r2SCAN run on AlFe5 (Cmmm) finished: states at the Fermi level = 0.67 per eV per atom
r2SCAN+rVV10 run on AlIn2As3 (I-4m2) finished: electrons per atom (filled shells, In 5s) = 1.0, band centre from the valence band top (filled shells, In 5s) = -5.86 eV, electrons per atom (filled shells, In 5p) = 1.7, electrons per atom (filled shells, Al 3p) = 1.7, electrons per atom (filled shells, As 4s) = 1.5, band centre from the valence band top (filled shells, As 4s) = -10.73 eV
r2SCAN run on Rh12LaB6 (R-3m) finished: width of hyperbolic range = 0.00 eV, mean interband ε2 from 800 to 2500 nm = 45
r2SCAN+rVV10 run on Bi2Eu2Sr2O (I4/mmm) finished: nearest neighbours (Eu–O) = 2.46 Å, nearest neighbours (Sr–O) = 2.88 Å, nearest neighbours (Sr–Bi) = 3.41 Å